First-principles data

Formula; Symmetry; System; Theory; Remark; Result
hydrogenated amorphous silicon carbide (SiC:H) with 42% H (modelled as Si40C44H60); -; reaction Si-H + CH3OH → Si-OCH3 + H2 of one molecule with one Si-H bond, at one 1.49 Å bond picked for a low transition state, with the attacked Si bonded to 1 H and 3 C, and the leaving H to 1 Si; transition-state theory on r2SCAN+rVV10; "not checked against measurements; the glass is a bond-switching model; no tunnelling or back reaction"; "log10 of the prefactor in s⁻¹ (including the zero-point term, 25 °C) 13.8; log10 of the rate constant in s⁻¹ (once the molecule is beside the bond, 400 °C) 1.2; log10 of the rate per bond in s⁻¹ (in equilibrium with the gas at 1 bar, 400 °C) -3.7; log10 of the prefactor in s⁻¹ (including the zero-point term, 400 °C) 12.6; log10 of the rate constant in s⁻¹ (once the molecule is beside the bond, 900 °C) 5.7; log10 of the rate per bond in s⁻¹ (in equilibrium with the gas at 1 bar, 900 °C) -0.1"
unmodified RuAl (110) surface; -; ordered monolayer of the sulfonic acid C12H26O3S (R-SO3H → RSO3* + ½ H2, R = dodecyl), 3.99 molecules per nm², 1 per cell; rev-vdW-DF2; r2SCAN+rVV10's magnetism here may be an artefact; "number of gauche bonds in the tails 0 per cell; mean number of bonds to the surface 3 per molecule; bond length from the molecule's O to the surface's Al 1.98 Å; mean bond length from the molecule's O to the surface's Ru 2.30 Å"
MgO; Fm-3m; F on O's site next to Ti on Mg's site, charge 0, spin 3/2, about Cs symmetry, nucleus: O with 6 Mg at 2.09 to 2.11 Å, 3.58 Å from the atom with the most spin; HSE; -; "principal ¹⁷O hyperfine value (smallest in size) -15.8 MHz; principal ¹⁷O hyperfine value (middle in size) -15.8 MHz; principal ¹⁷O hyperfine value (largest in size) -19.5 MHz; core-polarization part of the isotropic ¹⁷O hyperfine coupling 0.54 MHz"
β-gallium oxide; -; H_i–V_Ga pair, on the Ga site with 4 O neighbours at a mean 1.84 Å, net spin 2 μB at charge +2 and 1 μB at charge +1; HSE; "the same atoms are lower as another defect; the carrier changes its orbital on the way; one vibration describes it poorly; such barriers missed their lab check, and real ones can be far lower"; Marcus capture barrier (electron capture at charge +2) 0.14 eV
gas-phase ion-pair formation e⁻ + PtMe2(PMe3) → PtMe(PMe3)⁺ + CH3⁻ + e⁻; -; -; PBE0-D3(BJ)//ωB97X-D3(BJ); not checked against measurements; thermochemical threshold energy at 0 K 8.38 eV
Rh; Fm-3m; randomly placed Mo atoms on Rh sites, 5.8 per 100 lattice sites, atoms at rest, averaged over directions; LDA + Kubo-Greenwood on PBEsol geometries; -; "residual resistivity 11.8 μΩ cm; residual resistivity per defect concentration 2.0 μΩ cm per % of sites"
Mg diffusion along the Ir(111)/Ti-terminated TiN(111) coincidence interface; -; matched at 16:13 surface cells, rotated by 13.9°, TiN strained by 0.8% and 0.8%; GGA-PBEsol; "the same calculation in r2SCAN missed its lab check; an idealized interface; metastable, as the host can rebuild around the defect"; "activation energy including any defect formation (along [-101]) 4.15 eV; activation energy including any defect formation (along [1-21]) 4.15 eV; activation energy in the easiest direction minus the bulk's -0.44 eV; activation energy in the easiest direction minus the bulk's, plus the segregation energy -0.58 eV"
Ge DB backed by three Ge atoms near the Ge(001)/Al2O3 interface; -; 0.6 Å into the Ge from interface 2, the lower (001) face of Ge against Al2O3, total charge +1, reaction: Ge-H → bare Ge + H in a nearby bond; r²SCAN; "one path at one site in one model; a carrier stays in the bands, so the reacting atoms have another charge; only H's modes are counted; not checked against measurements"; "zero-point correction to the forward barrier (with hydrogen) -0.073 eV; zero-point correction to the forward barrier (with deuterium) -0.052 eV; zero-point correction to the reverse barrier (with hydrogen) -0.046 eV; zero-point correction to the reverse barrier (with deuterium) -0.032 eV; zero-point correction to the reaction energy (with hydrogen) -0.027 eV; zero-point correction to the reaction energy (with deuterium) -0.019 eV"
reaction Ni(CH2CHCH2)(Cp)* → Ni(CH2CHCH)(Cp)* + H* on Si-terminated NiSi2(111) precovered with 5.2 CH2CHCH2 per nm²; -; 1.15 nm² cell; RPBE//rev-vdW-DF2; "the surface itself rearranges; the layer rearranges into a lower form than its reference; the layer has a lower arrangement that the search missed; counts from the reactant's rearranged layer; the top may be too high, as its layer is in a higher form than the reactant's; the search may have missed a lower arrangement of the layer; the reactant is unbound in this method, so this means little"; activation barrier from the adsorbed reactant 2.91 eV
antipolar Pbca ZrO2 (001) slab in vacuum (6 cation layers); -; indexed on a 10.1 × 5.3 × 5.1 Å cell, bare, doped with 2 Gd for Zr and 1 O vacancy per 53 Å² cell, dopants in the middle layers; r2SCAN+rVV10; "not checked against measurements; the doped film is only metastable"; "mean change on doping in the bond vectors of cation layer 1 (counted from the surface, mean of both faces) 0.23 Å; mean change on doping in the bond vectors of cation layer 2 (counted from the surface, mean of both faces) 0.20 Å; mean change on doping in the bond vectors of cation layer 3 (counted from the surface, mean of both faces) 0.29 Å"
amorphous Si3N4 surface with 4.3 F/nm² and 4.3 NH/nm²; -; etch step (*N)2(*NH)SiF + CHF3(g) → (*N)2SiF2 + *NH(CHF2) (CHF3 breaking the Si-N back bond (to *NH)), at the Si that starts bonded to F at 1.59, N at 1.69, N at 1.80 and N at 1.84 Å, whose 1.69 Å bond breaks, 1.16 nm² cell; r2SCAN+rVV10; "not checked against measurements; one patch of a glass that a learned potential made; one site of one small amorphous model; other bonds change too; the surface is metastable, as it has a lower form"; reaction energy (from the separated reactants to the product, at the best site found) 1.43 eV
the reaction HCOOH* → HCO* + OH* on Mo(110) precovered with 2.7 N(CH3)2 per nm²; -; 1.12 nm² cell; RPBE//rev-vdW-DF2; any barrier to entering the layer is left out; energy of the transition state relative to the gas-phase reactant -0.28 eV